compound	case	theory	¹⁷O principal hyperfine coupling constant (smallest in magnitude) [MHz]	¹⁷O A-tensor eigenvalue of intermediate magnitude [MHz]	¹⁷O HFC principal value Aii (greatest in magnitude) [MHz]	core correction A1c to the ¹⁷O Fermi-contact hyperfine coupling [MHz]
low quartz (SiO2)	Sn–vacancy defect pair (Sn_Si–V_O), charge -1, spin 1/2, about C1 symmetry, nucleus: O with 1 Si at 1.58 Å and 1 Sn at 2.02 Å, 2.02 Å from the atom with the most spin	HSE	-23.6	-24.4	-36.9	2.56